Computed values

At the DFT (r2SCAN) level, monoclinic Cu2CdGeSSe3 in Cm, no. 8 (under an applied pressure of 4 GPa) (remark: without LO-TO splitting) shows a maximum zone-center phonon frequency (no LO-TO splitting) of 368 1/cm.
At the DFT (PBEsol) level, tetragonal ordered WGe0.5Si1.5 in P4/mmm, no. 123 (remark: without LO-TO splitting) shows a maximum zone-center phonon frequency (no LO-TO splitting) of 431 1/cm.
According to DFT (r2SCAN), monoclinic CaMg3Se4 in Cm, no. 8 (uniaxially strained by -3.6% along [010], zero transverse strain) (remark: without LO-TO splitting) has a maximum zone-center phonon frequency (no LO-TO splitting) of 318 1/cm.
At the DFT (PBEsol) level, cubic tungsten dinitride (WN2) in Fd-3m, no. 227 (remark: without LO-TO splitting) shows a maximum zone-center phonon frequency (no LO-TO splitting) of 1232 1/cm.
According to PET-MAD-S 1.6 (machine-learned potential), monoclinic ordered Mg0.5Hg0.5S in Cm, no. 8 (remark: without LO-TO splitting) has a maximum zone-center phonon frequency (no LO-TO splitting) of 352 1/cm.
According to PET-MAD-S 1.6+D3(BJ) (machine-learned potential), B3P2Sb in P-4m2 (remark: without LO-TO splitting) has a maximum zone-center phonon frequency (no LO-TO splitting) of 786 1/cm.
At the DFT (r2SCAN) level, SrSnO3 in Cmcm (remark: without LO-TO splitting) shows a maximum zone-center phonon frequency (no LO-TO splitting) of 679 1/cm.
According to DFT (r2SCAN), rhombohedral LiScPb2O6 in R3, no. 146 (uniaxially strained by +1.6% along [11-20], zero transverse strain) (remark: without LO-TO splitting) has a maximum zone-center phonon frequency (no LO-TO splitting) of 578 1/cm.
According to DFT (PBEsol), In6GaN2As5 in R3m (remark: without LO-TO splitting) has a maximum zone-center phonon frequency (no LO-TO splitting) of 498 1/cm.
According to PET-OMAD-S (machine-learned potential), monoclinic Sc2GaN3 in C2/m, no. 12 (remark: without LO-TO splitting) has a maximum zone-center phonon frequency (no LO-TO splitting) of 692 1/cm.
At the HISS level, trigonal NbHf2SiC4 in P3m1, no. 156 (remark: without LO-TO splitting) shows a maximum zone-center phonon frequency (no LO-TO splitting) of 742 1/cm.
At the DFT (r2SCAN) level, yttrium hypocarbide electride in R-3m, no. 166 (remark: without LO-TO splitting) shows a maximum zone-center phonon frequency (no LO-TO splitting) of 402 1/cm.
According to SevenNet-0 (machine-learned potential), orthorhombic TiZnNi6 in Cmmm, no. 65 (keeping the ZrTiNi6 lattice) (remark: without LO-TO splitting) has a maximum zone-center phonon frequency (no LO-TO splitting) of 228 1/cm.
At the DFT (PBEsol) level, PtAu2Cu4 in I4/mmm (remark: without LO-TO splitting) shows a maximum zone-center phonon frequency (no LO-TO splitting) of 241 1/cm.
At the PET-OMat-S (machine-learned potential) level, trigonal ordered Hg0.25Mg0.75Se0.75Te0.25 in P3m1, no. 156 (remark: without LO-TO splitting) shows a maximum zone-center phonon frequency (no LO-TO splitting) of 277 1/cm.
At the DFT (PBEsol) level, monoclinic Sr6Ag3AlSn2 in C2, no. 5 (+2% [001] uniaxial strain) (remark: without LO-TO splitting) shows a maximum zone-center phonon frequency (no LO-TO splitting) of 223 1/cm.
According to DFT (r2SCAN), monoclinic ordered WAl0.5Ga0.5S4 in Cm, no. 8 (shear strain of +2.25% between the [010] and [100] directions) (remark: without LO-TO splitting) has a maximum zone-center phonon frequency (no LO-TO splitting) of 459 1/cm.
At the DFT (r2SCAN) level, orthorhombic Ge7C in Pmm2, no. 25 (remark: without LO-TO splitting) shows a maximum zone-center phonon frequency (no LO-TO splitting) of 595 1/cm.
At the DFT (r2SCAN) level, cubic RuRhCdSn in F-43m, no. 216 (remark: without LO-TO splitting) shows a maximum zone-center phonon frequency (no LO-TO splitting) of 194 1/cm.
At the DFT (PBEsol) level, rhombohedral V4Cr in R-3m, no. 166 (shear strain of +1.5% between the [11-20] and [0001] directions) (remark: without LO-TO splitting) shows a maximum zone-center phonon frequency (no LO-TO splitting) of 281 1/cm.
According to DFT (r2SCAN), tetragonal AgCd2BO4 in I-42m, no. 121 (keeping the AgZn2BO4 lattice) (remark: without LO-TO splitting) has a maximum zone-center phonon frequency (no LO-TO splitting) of 1051 1/cm.
At the PET-MAD-S 1.6 (machine-learned potential) level, tetragonal LaPdPb2Si in I4mm, no. 107 (keeping the LaPdGe2Si lattice) (remark: without LO-TO splitting) shows a maximum zone-center phonon frequency (no LO-TO splitting) of 493 1/cm.
According to DFT (PBEsol), Ti2NbMg in P4/mmm (remark: without LO-TO splitting) has a maximum zone-center phonon frequency (no LO-TO splitting) of 277 1/cm.
According to DFT (r2SCAN), monoclinic ordered Sn0.875Ge0.125 in Cm, no. 8 (remark: without LO-TO splitting) has a maximum zone-center phonon frequency (no LO-TO splitting) of 211 1/cm.